DFT results

Task: estimate the MS-PBEl result for TaMn₂S₆ [C2/m] (treated as non-magnetic).
Answer: density of states within about 0.4 eV of the Fermi level 0.893 states/eV per atom

Task: estimate the HSE06 result for HfPdFeGa [I4̄m2] (+1.2% shear deformation between [001] and [110]).
Answer: density of states within about 0.4 eV of the Fermi level 0.244 states/eV per atom and largest spin moment on one atom 2.768 μB